Simulation summary

| formula | symmetry | method | result |
|---|---|---|---|
| Bi₂SnHg | Fm-3m | r2SCAN meta-GGA | D_calc 10.60 g/cc; average distance from each atom to its closest neighbor 3.347 Å; cell parameter a 7.731 Å; average distance from the Hg site to its 8 nearest neighbors 3.347 Å |
| In₈N₂AsP₃Sb₂ | C2 | r2SCAN meta-GGA | D_calc 5.656 g/cc; average distance from each atom to its closest neighbor 2.374 Å; cell parameter a 8.344 Å; b lattice parameter 11.45 Å; c-axis lattice parameter 8.347 Å; lattice angle β of the conventional cell 90.00 deg |
| Hg₂Ba | Imma | DFT (PBEsol) | D_calc 10.03 g/cc; average distance from each atom to its closest neighbor 3.148 Å; cell parameter a 5.138 Å; b lattice parameter 7.884 Å; c-axis lattice parameter 8.800 Å; average distance from the Hg site to its 4 nearest neighbors 3.039 Å |
| Ni₂BaSb₂ | I4/mmm | DFT (PBEsol) | D_calc 7.534 g/cc; average distance from each atom to its closest neighbor 2.721 Å; cell parameter a 4.476 Å; c-axis lattice parameter 10.96 Å; average distance from the Ba site to its 18 nearest neighbors 3.579 Å |